We ran DFT (r2SCAN) on Ca7Nb2O12 (P2/c, #13) and found that its formation energy per atom is -3.21 eV/atom.

When CsPtIr2Te6 (P-31m) is calculated with r2SCAN+rVV10, the formation energy per atom is -0.46 eV/atom.